Simulation summary

amorphous oxide of In and Ga in the atomic ratio 1:5, In atom (bonded to 6 O; 3.26 Å from the defect) at interstitial H (charge +1; as a hydroxyl; nearest metals Ga at 2.3 Å, Ga at 2.4 Å, Ga at 2.5 Å, In at 3.1 Å and In at 3.2 Å) / r²SCAN (remark: such values missed their lab check, which had only other elements; a learned potential made the glass) / C_Q (e²qQ/h) of ¹¹⁵In 76 MHz / EFG tensor asymmetry 0.55
an isolated pair of neutral V and Rh atoms, lowest electronic state found, spin-unrestricted / scalar-relativistic Hartree-Fock (remark: unlike r2SCAN's) / net unpaired electron count at an internuclear distance of 0.45 Å 2 / net unpaired electron count at an internuclear distance of 0.5 Å 4
bcc W(110) / 6 atomic planes of Ta-terminated anti-CdI2-type Ta2N(0001) / bcc W(110) junction, listed from the bottom up, matched at 9:8:9 surface cells, strained by up to 2.1%, close-packed rows parallel / PBEsol+SOC + Landauer transport (remark: the same calculation in r2SCAN missed its lab check on sharp joins of pure metals; an idealized interface) / RA product 2.92 fΩ m² / average electron reflection coefficient 68.6 % / ballistic Landauer conductance per unit area 0.2348 ×10¹⁵ S/m²
reaction of Al(CH3)3 with Si2H6 to form Al(SiH3)(CH3)2 and SiH3CH3 in the gas phase / ωB97X-D3(BJ) / entropy of activation at 298 K with respect to the free reactants (singlet channel, 1 bar standard state) -182.2 J/(mol K) / ZPE(TS) − ΣZPE(isolated reactants) for the singlet path 14.3 kJ mol⁻¹
NHN* dissociation into NH* and N* on the N-terminated ε-TaN(10-11) surface / optB88-vdW//rev-vdW-DF2 (remark: the same calculation in rev-vdW-DF2 missed its lab check) / forward activation barrier from the adsorbed reactant 0.76 eV
adsorbate-free hexagonal La2O3(0001), surface O atom (bonded to 3 La, and to Mo of the adsorbate; 0.1 Å below the adsorbate-free surface's top heavy atom) beside the adsorbed product of the step MoO2Cl2 → MoO2Cl* + Cl*, coverage 0.83 per nm² / r2SCAN ΔSCF on r2SCAN+rVV10 geometries (remark: its lab check passed, but had no case like this; the substrate's O line converged slowly; the product may have lower forms; a little less sure, as it converged slowly) / XPS chemical shift of O 1s from the substrate component 0.38 eV / ΔBE_final(O 1s) vs. substrate peak 0.16 eV
amorphous In-Ga-Zn-O (In:Ga:Zn = 3:1:2), Zn atom (bonded to 5 O at 2.03 to 2.36 Å), defect-free, quenched sample 6 / r²SCAN (remark: such values missed their lab check; a learned potential made the glass) / ⁶⁷Zn quadrupolar coupling constant C_Q -11.4 MHz / EFG tensor asymmetry 0.54
cyclo[CCCCHCHCH]* → CCHCHCHCC* on Ir(111) / rev-vdW-DF2 (remark: this method missed its lab check) / forward activation barrier from the adsorbed reactant 0.97 eV
single Mo adatom on a 1-ML pseudomorphic Mo film on Ru(0001) / r2SCAN+rVV10 (remark: the added element's arrangement is assumed) / shortest distance to an Mo atom at the transition state of the lowest-barrier hop 2.38 angstrom / perpendicular height at the transition state for the most favourable hop, referenced to the clean surface's highest atom 1.80 angstrom / q_Bader(TS), lowest-barrier hop -0.04 e / magnitude of the adatom's Hirshfeld spin moment at the transition state of the lowest-barrier hop 0.00 μ_B
hydroxylated ZrO2(-111) in the monoclinic phase, with 4.5 bridging OH/nm², reaction MoCl5 → MoCl4* + Cl* at a full inhibitor layer of (dimethylamino)trimethylsilane (bound by SiMe3(NMe2) + H* → SiC3H9* + C2H7N; 3.0 per nm²), 1.33 nm² cell / optB88-vdW//r2SCAN+rVV10 (remark: not checked against measurements; in the adsorbed product the ligand only bridges to the surface) / reaction energy before product desorption, relative to the separated reactants -0.03 eV
gas-phase reaction e + CO(OH)2 → HOCO2 + H⁺ + 2e, parent molecule: carbonic acid / ωB97M-V//ωB97X-D3(BJ) / thermodynamic threshold energy at 0 K 18.14 eV
the gas-phase dissociative electron attachment e⁻ + BHBr → BH⁻ + Br / B2GP-PLYP-D3(BJ)//ωB97X-D3(BJ) (remark: not checked against measurements) / thermodynamic threshold energy at 0 K 3.56 eV
Ge(100)-(2×1), with one Cl on each dimer atom, etch step (*Ge)2(*GeCl)GeCl → the surface without it + GeCl2(g) (GeCl2 leaving, with its neighbour's Cl), 1.28 nm² cell / HSE06-D3(BJ)//r2SCAN+rVV10 (remark: r2SCAN+rVV10 missed its lab check on desorption; for the first to leave a perfect terrace) / net reaction energy after product desorption 3.90 eV
gas-phase dissociation Nb(NMe2)4 → Nb(NMe2)3 + NMe2 / r2SCAN-D4//ωB97X-D3(BJ) (remark: not checked against measurements) / 0 K bond dissociation energy 3.33 eV
isolated neutral Cl–Ag atom pair, lowest electronic state found, relative to the separate atoms / scalar-relativistic PBE0 (remark: not checked against measurements) / interaction potential at an internuclear distance of 0.6 Å 838.7 eV / interaction potential at an internuclear distance of 0.7 Å 506.4 eV / interaction potential at an internuclear distance of 0.8 Å 299.0 eV / interaction potential at an internuclear distance of 0.9 Å 179.1 eV / interaction potential at an internuclear distance of 1 Å 110.3 eV / interaction potential at an internuclear distance of 1.1 Å 69.60 eV
reaction AlCpCl2* → AlCpCl* + Cl* on Al/Rh-terminated RhAl(110) / rev-vdW-DF2 / Al–Cl distance in the transition state, breaking bond 2.67 angstrom / magnitude of the imaginary vibrational wavenumber at the saddle point, slab kept rigid 70 cm^-1 / net charge on the adsorbate at the saddle point (Bader partitioning) -0.36 e / ΔE_ZPE‡ for the forward reaction -0.01 eV
zircon-type hafnium orthosilicate, hydrogen–vacancy defect pair (H(i)–Va(O)), charge -3, C1 symmetry, local vibrational mode: the highest of 2, mainly a stretch of Hf-H / r²SCAN / fractional contribution of the defect's hydrogen atom to the kinetic energy of the mode 0.99 / vibration angle of the defect's H atom with respect to the c-axis 82 degrees
amorphous TiO2 with 4.1 OH per nm², carrying the product of O-H* + MoF6 → O-MoF5* + HF (with that O pulled off the surface in the product's settled form), reaction MoOF5* + H2 → MoHOF4* + HF, 1.46 nm² cell, gas at 10 Pa / transition-state theory on optB88-vdW//r2SCAN+rVV10 (remark: not checked against measurements; one patch of a glass that a learned potential made; the adsorbed and transition states count from slightly different forms of the surface; the precursor's own reaction is doubtful; the reference surface relaxed to a lower form; the surface rearranged as it relaxed) / Arrhenius activation energy for reaction from the adsorbed state (250 °C) 1.55 eV / base-10 logarithm of the unimolecular rate constant from the adsorbed state in s⁻¹ at 250 °C -5.6
thermally driven ALD of NiSi2 on (111)-oriented, Si-terminated NiSi2 with Ni(MeNC(Me)NMe)2 pulsed first, SiH4 second and H2 third, doses: 10 Pa for 2 s then 100 Pa for 10 s then 100 Pa for 10 s, with 5 s purges, Me-amd: N,N'-dimethylacetamidinate / a mean-field microkinetic model on RPBE//rev-vdW-DF2 (worse than guessing on published processes) (remark: this model missed its lab check; growth from the precursor alone may be false; the precursor already loosens a ligand as it lands; the model has no sink for the precursor's carbon, so any that stays limits growth; saturation is unsure, as dense layers rebuild the surface; no growth of NiSi2, with solid C favoured; that may be false, as this functional puts deposition too far uphill; not yet steady) / net Ni growth per cycle at 200 °C 0.0067 atoms/nm² / net Si growth per cycle at 200 °C 0.0058 atoms/nm² / net Ni growth per cycle at 300 °C 0.050 atoms/nm² / net Si growth per cycle at 300 °C 0.00 atoms/nm²
gaseous Ni(OH)(Me-amd)⁻, doublet, anion of: (N,N'-dimethylacetamidinato)(hydroxo)nickel / ωB97X-D3(BJ) / Hirshfeld charge q(Ni) -0.04 e / q_Hirshfeld(OH) -0.45 e / Hirshfeld charge on the N,N'-dimethylacetamidinato ligand -0.51 e / integrated spin density on the Ni atom (Hirshfeld partitioning) 0.93 / OH ligand Hirshfeld spin population 0.04 / Hirshfeld spin population on the N,N'-dimethylacetamidinato ligand 0.03
glassy InGaZnO4, O atom (bonded to 1 In, 1 Ga and 1 Zn; to 1 In, 1 Ga and 2 Zn without the defect; 2.51 Å from the defect) at interstitial H (charge -1; as a hydroxyl; nearest metals Zn at 2.5 Å, Zn at 2.6 Å, In at 2.6 Å, In at 2.8 Å and Ga at 2.9 Å) / HSE06 on r2SCAN geometries (remark: such values missed their lab check; a learned potential made the glass; metals trap two of the electrons, and in HSE06 such forms are almost never as stable as charge +1; includes a lasting rearrangement of the glass; the sign means little, as η is near 1) / ¹⁷O QCC (C_Q) 2.60 MHz
Si(001)-(2×1):H at an in-plane strain of −3.0%, reaction Si3H8(g) + H* → SiH3* + Si2H6(g) (exchange with a surface group; the molecule's Si atom gives one of its own H atoms to the leaving group, and takes the surface's) at a surface Si atom, 2.22 nm² cell / transition-state theory on ωB97M-V//r2SCAN+rVV10 with a CCSD(T) cluster correction (remark: not checked against measurements; a higher saddle may lie on the way; a lower path may exist) / common logarithm of the rate constant in s⁻¹ for the adsorbed reactant to cross the barrier at 800 °C 3.5 / common logarithm of the rate constant in s⁻¹ for the adsorbed reactant to cross the barrier at 1000 °C 5.0
SiO adsorbed on the Si-terminated CoSi2(111) surface / RPBE//rev-vdW-DF2 (remark: the same calculation in rev-vdW-DF2 missed its lab check on binding energies) / Gibbs adsorption energy within the harmonic approximation at 200 °C and 10 Pa -0.68 eV / Gibbs adsorption energy within the harmonic approximation at 300 °C and 10 Pa -0.43 eV / Gibbs adsorption energy within the harmonic approximation at 400 °C and 10 Pa -0.18 eV
sinoite (disilicon dinitride oxide), hydrogen–aluminum defect pair (H(i)–Al(Si)), charge +1, spin 1/2, about C1 symmetry, nucleus: O with 2 Si at 1.61 to 1.65 Å, 2.68 Å from the atom with the most spin / PBEsol on HSE06 geometries / ¹⁷O isotropic hyperfine coupling constant 0.20 MHz / A_dip(¹⁷O) (A∥ = A_iso + 2A_dip) -4.67 MHz / ¹⁷O quadrupole coupling constant -4.82 MHz / ∫(ρ↑ − ρ↓) dV over the atom's Voronoi cell 0.026 electrons
clean α-Al2O3(0001) surface, band of the rock of CH3 bonded to Si (the highest in wavenumber of 3 such; 3 modes per cell) at the reacting site after the step SiMe3(NMe2) → SiMe3* + NMe2*, 1.4 nm² cell / PBEsol (remark: not checked against measurements; the product may have lower forms) / integrated IR absorption intensity per cell, polarised along the surface normal 50 km/mol
reaction 3 RhCl(PF3)2(g) + 11 SiH2I2(g) → Rh3Si4(s) + 11/2 SiI4(g) + 6 PF3(g) + 3/2 SiCl2(g) + 11 H2(g) / optB88-vdW//rev-vdW-DF2 (remark: this method missed its lab check, putting depositions too far uphill) / ΔEel for the reaction -5.63 eV / free energy change of the reaction at 200 °C, 1 bar of each gas -11.22 eV / free energy change of the reaction at 300 °C, 1 bar of each gas -12.23 eV / free energy change of the reaction at 400 °C, 1 bar of each gas -13.25 eV
the aqueous conversion of [VOF2(OH)(H2O)2] (distorted octahedral, singlet) to [VOF2(OH)(H2O)] (square pyramidal, singlet), balanced by liquid water / PBE0-D3(BJ)/SMD//B3LYP-D4 with no outer waters (remark: not checked against measurements) / standard Gibbs energy difference (products − reactants) at 25 °C -4.2 kJ mol⁻¹
monoclinic HfO2 (P21/c), P on O's site, on the O site with 3 Hf neighbours at a mean 2.08 Å, net spin 0 μB at charge +3 and 1 μB at charge +2, in a metastable form at charge +3 / HSE06 (remark: it has rearranged away from the named sites; one charge is never the lowest (negative U); one vibration describes it poorly; the host also self-traps holes; such barriers missed their lab check, and real ones can be far lower) / classical barrier for hole capture at charge state +2 (configuration-coordinate diagram) 0.54 eV / Marcus barrier for hole capture in charge state +2 0.24 eV
O(2×1)/Mo(110) with threefold-hollow adsorption at θ_O = 0.5, O atom (in CH3O3S; bonded to S, and to Mo of the surface) of reacted MeSO3H (split into CH3O3S (on Mo) and H (on O)), coverage 0.89 per nm² / r2SCAN ΔSCF on r2SCAN+rVV10 geometries (remark: its lab check passed, but had no case like this; other products may be lower) / binding energy Eb of the oxygen 1s level with respect to the Fermi energy after calibration to one experimental line 532.46 eV
HCl on oxygen-covered, Al-terminated θ-CuAl2(001) (O coverage 13.7 nm⁻²), 1.46 nm² cell / r2SCAN+rVV10//rev-vdW-DF2 (remark: the same calculation in rev-vdW-DF2 missed its lab check on clean surfaces; the surface itself rearranges; the layer rearranges into a lower form than its reference; an adsorbed state may be short-lived; the layer has a lower arrangement that the search missed; may include a further rebuilding of the surface; it binds differently on the clean surface) / adsorption energy difference from the bare surface (positive if weaker) 0.21 eV
amorphous In-Ga-Zn-O (In:Ga:Zn = 1:1:2), Ga atom (bonded to 4 O; 3.61 Å from the defect) at an O vacancy holding two H (charge 0; as two H on metals; the missing O was bonded to 1 In and 3 Zn; nearest metals Zn at 1.8 Å, In at 2.1 Å, Zn at 2.1 Å, Zn at 2.6 Å and Zn at 3.5 Å) / r²SCAN (remark: not checked against measurements; a learned potential made the glass; with the core hole its sign may differ) / initial-state ΔBE(Ga 1s) vs. the Ga mean in the defect-free film -0.26 eV / defect-induced initial-state shift in the Ga 1s binding energy of the same atom -0.06 eV
Ti3SiC2 (P63/mmc), r2SCAN structure / PBEsol / average Fermi velocity 5.37 ×10⁵ m/s